First-principles data

## monoclinic Ga2O3, calcium–beryllium complex (Ca_Ga–Be_Ga), C1-symmetry pair on gallium sites with coordination numbers 4 and 6, Q = -1 e
r²SCAN results
⟨d(Be–O)⟩ over 4 O neighbors of the defect Be: 1.660 angstrom
total spin magnetic moment: 1 μB